Computed values

Compound & Space group & Case & Method & Remark & Result \\
\hline
reaction Ti(NH2)CpCl* → TiCp(NH)Cl* + H* on N/Ti-terminated TiN(100) & - & - & RPBE//rev-vdW-DF2 & - & activation energy from the adsorbed reactant 1.09 eV \\
loss of H⁺ from [Pd(NO$_3$)(H$_2$O)$_3$]⁺ to give [Pd(NO$_3$)(OH)(H$_2$O)$_2$] in water & - & ligand, in any protonation state: nitrate & r2SCAN-D4/SMD//B3LYP-D4 with no outer waters and a literature proton hydration energy & the same calculation in ωB97M-V/SMD missed its lab check; the method's mean absolute error on like measurements is 4.0 log units & −log₁₀ K$_a$ (T = 25 °C) 0.4 \\
SiO2 on Si0.5Ge0.5(001) strained to Si & - & model's only Si atom bonded to two O and two Si in the Si0.5Ge0.5 in a stack & PBEsol on HSE06 geometries & atoms' shifts narrowly missed their lab check; one small model of the interface; the alloy is an ordered stand-in; the frozen core made Si's shifts 12% too large in test molecules & initial-state Si 2p binding-energy shift (relative to the mean line inside the Si0.5Ge0.5) 0.73 eV \\
a-HfO$_2$ between two TiN(001) contacts & - & Ti atom (bonded to 1 O at 2.05 Å and 5 N at 2.08 to 2.12 Å; bonded to the added O; 2.1 Å into the electrode from the electrode's outer plane) at O on N's site (in the electrode's outer plane) in a stack & r2SCAN ΔSCF & atoms' shifts narrowly missed their lab check; one small model of the interface; the stack has a lower, rebuilt form & Ti 2p3/2 core-level binding energy referenced to E$_F$ and calibrated against one experimental peak 455.20 eV; Ti 2p BE shift vs. the mean BE inside the defect-free electrode 0.02 eV \\
amorphous In-Zn oxide (In:Zn = 1:5) & - & Zn atom (bonded to 5 O; 3.68 Å from the defect) at an O vacancy (charge 0; the missing O was bonded to 4 Zn; nearest metals Zn at 1.5 Å, Zn at 1.8 Å, Zn at 2.0 Å, Zn at 2.4 Å and Zn at 3.2 Å) & LAK on r2SCAN geometries & such values missed their lab check; a learned potential made the glass & ⁶⁷Zn quadrupolar coupling constant C_Q -23.3 MHz \\
ligand-exchange pathway from WCl$_6$ + BH$_3$ to WHCl$_5$ + BH$_2$Cl in the gas phase & - & - & PBE0-D3(BJ) on a saddle from the learned potential OrbMol-v2 & not checked against measurements; DFT didn't confirm this saddle & relative electronic energy of the singlet TS for step 2 of 2 (separated reactants taken as zero) -40.6 kJ mol⁻¹ \\
Cu & Fm-3m & in uniaxial strain normal to (100), lateral lattice held & DFT-r2SCAN & past the first instability in r2SCAN & energy relative to the unstrained structure at 18% tensile strain 170.2 meV per atom; energy relative to the unstrained structure at 21% tensile strain 220.0 meV per atom; energy relative to the unstrained structure at 21.8% tensile strain 232.6 meV per atom; energy relative to the unstrained structure at 22.5% tensile strain 245.7 meV per atom; energy relative to the unstrained structure at 24% tensile strain 272.4 meV per atom; energy relative to the unstrained structure at 27% tensile strain 327.5 meV per atom \\
ferroelectric orthorhombic hafnium dioxide & - & Al incorporated on the Hf sublattice, charge +1, spin 1, about C1 symmetry, nucleus: O with 1 Al at 1.95 Å and 2 Hf at 2.05 to 2.20 Å, 2.42 Å from the atom with the most spin & DFT-HSE06 & a lower, rearranged state exists; the electron may be partly the host's own & PAW-sphere p spin population of the atom 0.137 electrons \\
a-HfO$_2$/a-Al$_2$O$_3$ stack & - & O atom (bonded to 3 Hf at 2.04 to 2.21 Å; 5.0 Å from the defect's centre; 4.3 Å into the amorphous HfO2 from the interface) at an O vacancy (charge +1; spin moment 1 μB; 1.7 Å into the amorphous HfO2 from the interface) in a stack & DFT-HSE06 & one small model of the interface; includes a wider rearrangement of the stack; the carrier is trapped on other atoms nearby & oxygen partial atomic charge (IAO scheme, ground state) -0.78 e \\
sapphire (aluminium oxide) & - & C incorporated on the O sublattice, charge +4, C relaxed off the site, like an interstitial beside a vacancy, no free-carrier scattering, 1e20 defects/cm³ & r2SCAN + T-matrix and Boltzmann transport & this method missed its lab check on dopants that give free carriers; the defect's scattering is probably a little low & κ$_{lat}$ perpendicular to c at room temperature 25.3 W m-1 K-1; lattice thermal conductivity along the c axis at room temperature 26.3 W m-1 K-1 \\
hydroxylated (101) face of α-cristobalite (SiO$_2$) bearing 4.9 Q³ silanols per nm² & - & etch step (*O)3SiCl + HF(g) + H2O(g) → (*O)2SiClF + *OH + H2O(g) (HF breaking the Si-O back bond, with H2O as the proton's relay), 1.63 nm² cell & r2SCAN+rVV10 & charges from the smooth valence density & Bader charge Q$_B$ (reacting Si, TS) 3.21 e; Bader charge Q$_B$ (reacting F, TS) -0.86 e \\
formation of the CoO⁺/Cl⁻ ion pair in electron collisions with free CoOCl molecules & - & - & r2SCAN-D4//ωB97X-D3(BJ) & not checked against measurements & thermodynamic threshold energy at 0 K 9.33 eV \\